Simulation summary

Calculations on orthorhombic SrCaAg (Cmcm, No. 63) with MACE-MPA-0 (machine-learned potential) yield a bulk modulus of 20 GPa.
Calculations on orthorhombic CaCe₃Se₂S₂ (Cmmm, No. 65) (1:1 superlattice) with PET-OMat-S (machine-learned potential) yield a bulk modulus of 61 GPa.
Calculations on Hf2Ti2In (Pmmm) (1 + 1 superlattice) with PET-OMat-S (machine-learned potential) yield a bulk modulus of 98 GPa.
With PET-OMat-S (machine-learned potential), we obtain for La2MnRh2 (Immm) a bulk modulus of 71 GPa.
With SevenNet-l3i5 (machine-learned potential), we obtain for tetragonal Zn₂VS₄ (I4̄, No. 82) a bulk modulus of 38 GPa.
With hybrid DFT (HSE06), we obtain for AlB2-type NbB2 (P6/mmm) a bulk modulus of 310 GPa.
With PET-MAD-S 1.6 (machine-learned potential), we obtain for orthorhombic TaTiW₂ (Pmma, No. 51) (2:2 superlattice) a bulk modulus of 193 GPa.
Calculations on orthorhombic WRh₂Co (Ama2, No. 40) with SevenNet-0 (machine-learned potential) yield a bulk modulus of 258 GPa.